DFT results

Formula; System; Functional; Remark; Result
an isolated pair of neutral P and Ag atoms; lowest electronic state found, relative to the separate atoms; scalar-relativistic LDA; not checked against measurements; "interatomic potential at 0.25 Å 7600.9 eV; interatomic potential at 0.3 Å 5038.0 eV; interatomic potential at 0.35 Å 3503.0 eV; interatomic potential at 0.4 Å 2457.5 eV; interatomic potential at 0.45 Å 1758.5 eV; interatomic potential at 0.5 Å 1290.9 eV"
gaseous AsH(tBu); name: (tert-butyl)hydridoarsenic; B2GP-PLYP-D3(BJ)//ωB97X-D3(BJ); not checked against measurements; "ionization energy without geometry relaxation 8.26 eV; adiabatic IE with rearrangement upon ionization 7.69 eV; VEA 0.94 eV; adiabatic electron affinity (EA_a) 1.03 eV; anion vertical detachment energy 1.03 eV"
AlMe2Cl adsorbed on bare Ru(10-10); coverage 1.09 per nm², intact; rev-vdW-DF2; at best metastable, as a reacted form is lower in r2SCAN+rVV10; length of the shortest adsorbate-to-surface Al-Ru bond 2.49 Å
sinoite (Si2ON2); As atom occupying a N lattice site (As_{N}); HSE06; -; "ZPL of the conduction-band-to-defect transition (initial charge state +1) 5.68 eV; reorganisation energy λ for electron capture by a centre of charge +1 1.02 eV; average phonon energy ⟨ħω⟩ for electron trapping at a defect of charge +1 73 meV; lower limit on the Huang–Rhys factor for electron capture by a center of charge +1 13.9; configuration-coordinate crossing-point barrier for electron capture by the +1 charge state 5.29 eV; emission peak energy for radiative electron capture in charge state +1 4.65 eV"